Calculated properties

Ba3Nb5O15 (P4/mbm) | r²SCAN | modulus of elasticity in shear: 99 GPa | E: 249 GPa
In₃Zr₇N₂ (Cmmm, orthorhombic) | r²SCAN | modulus of elasticity in shear: 54 GPa | E: 141 GPa
In₂Se₅ (C2/m, monoclinic) | r²SCAN+rVV10 | modulus of elasticity in shear: 13 GPa | E: 33 GPa
W₃Al₂N₆ (P6₃22, hexagonal) | r²SCAN | modulus of elasticity in shear: 219 GPa | E: 529 GPa
TaMgYSrO₆ (P-1, triclinic) | r²SCAN | modulus of elasticity in shear: 85 GPa | E: 216 GPa
W₃InTe₃ (P6₃/m, hexagonal) | r²SCAN+rVV10 | modulus of elasticity in shear: 27 GPa | E: 67 GPa
Zn₄B₆O₁₂Te (I-43m, cubic) | r²SCAN | modulus of elasticity in shear: 88 GPa | E: 228 GPa
Te₆S₃O₂₀ (Pm, monoclinic) | r²SCAN+D4 | modulus of elasticity in shear: 18 GPa | E: 45 GPa